Calculated properties

PBE+D3 run on Ca1 Cu1 O7 P2 (space group P2_1/c, monoclinic) (remark: in its own antiferromagnetic order) finished: net magnetization = 0.0 μ_B/atom
PBE+D3 run on Ce7Ni3 (space group P63mc) (remark: it relaxed far from the starting structure) finished: net magnetization = 0.0 μ_B/atom
r2SCAN run on Cl2 Mo1 O1 (space group C2/m, monoclinic) (remark: in its own antiferromagnetic order) finished: net magnetization = 0.0 μ_B/atom
revTPSS run on potassium red bronze (KMo3O9) finished: net magnetization = 0.0 μ_B/atom
optB88-vdW run on Al1 Fe1 (space group Pm-3m, cubic) finished: net magnetization = 0.3 μ_B/atom
r²SCAN+U run on Magnéli phase V5O9 finished: net magnetization = 0.5 μ_B/atom
HSEsol run on AuBe5-type ZrNi5 (space group F-43m, cubic) finished: net magnetization = 0.3 μ_B/atom
LDA run on AlB2-type CrB2 (space group P6/mmm, hexagonal) (remark: in its own antiferromagnetic order) finished: net magnetization = 0.0 μ_B/atom